Computed values

According to DD-PBE0 on HSE06 geometries, a complex of an O-on-C substitution and a Si vacancy in 4H-SiC (space group P63mc) (4H polytype, charge -1, spin 1/2, on the hexagonal site of C and the quasi-cubic site of Si, about C1 symmetry, nucleus: C with 4 Si at 1.88 to 1.90 Å, 2.92 Å from the atom with the most spin) has a ¹³C isotropic hyperfine parameter a_iso of 19.0 MHz, a ¹³C anisotropic hyperfine parameter b (A∥ = a + 2b) of 3.99 MHz and a ∫(ρ↑ − ρ↓) dV over the atom's Voronoi cell of 0.037 electrons.